DFT results

We ran DFT (PBEsol) on trigonal RbSnInCl₆ [P312, #149] and found that its bulk modulus K is 13 GPa.

We ran PET-MAD-S 1.6 (machine-learned potential) on tetragonal Ba₄Ru₄As₃PF₄ [I4mm, #107] and found that its bulk modulus K is 69 GPa.

When orthorhombic MgPd₆Zn₅ [Cmmm, #65] is calculated with PET-OMAD-S (machine-learned potential), the bulk modulus K is 142 GPa.

We ran PET-OMAD-S (machine-learned potential) on rhombohedral Ti₂In₂N [R-3m, #166] and found that its bulk modulus K is 112 GPa.

When Sc2Pt5Zn [Pbam] is calculated with MACE-MPA-0 (machine-learned potential), the bulk modulus K is 189 GPa.

We ran DFT (PBEsol) on monoclinic MnPtNi₄ [P2/m, #10] and found that its bulk modulus K is 221 GPa.

We ran SevenNet-l3i5+D3(BJ) (machine-learned potential) on SrCa3Cu2Sb2 [P-4m2] and found that its bulk modulus K is 47 GPa.

When orthorhombic KSr₂RuO₅ [Immm, #71] is calculated with MACE-MPA-0 (machine-learned potential) (remark: not the ground state), the bulk modulus K is 85 GPa.

When Ti2MoCr3 [P4/mmm] is calculated with r2SCAN meta-GGA (remark: doubtful: a missing or small moment may come from starting with too little spin, or none), the bulk modulus K is 198 GPa.

When orthorhombic Mg₃RuPd₂In₂Ge [Amm2, #38] is calculated with r2SCAN meta-GGA, the bulk modulus K is 99 GPa.

We ran DFT (PBEsol) on orthorhombic YNiAl₂ [Cmmm, #65] and found that its bulk modulus K is 97 GPa.

When orthorhombic SrCaY₄O₈ [Amm2, #38] is calculated with r2SCAN meta-GGA, the bulk modulus K is 129 GPa.

We ran EAM (force field) on L12 Fe₃Ni and found that its bulk modulus K is 207 GPa.

When orthorhombic Cu₄Cd₂HfSnS₈ [Amm2, #38] is calculated with MACE-MPA-0 (machine-learned potential), the bulk modulus K is 62 GPa.

We ran PET-OMat-S (machine-learned potential) on tetragonal Co₂NiPd₁₁Sb₂ [I4/mmm, #139] and found that its bulk modulus K is 149 GPa.

When Pt3Ag2 [I4/mmm] is calculated with DFT (PBEsol), the bulk modulus K is 199 GPa.